First-principles data

Q: What does PBEsol give for SrGa3Al (space group I4mm, no. 107)?
A: The calculated electronic band gap is 0.0 eV.

Q: What does PBEsol give for Zn8SeTe7 (space group P3m1, no. 156)?
A: The directionally averaged hole effective mass (harmonic mean) is 0.225 m0.

Q: What does LAK give for Mg4GeTe3S2 (space group Cm, no. 8)?
A: The directionally averaged hole effective mass (harmonic mean) is 0.120 m0.

Q: What does r²SCAN give for Ti3Au2NiGaAl2 (space group Amm2)?
A: The enthalpy of formation is -0.5 eV/atom.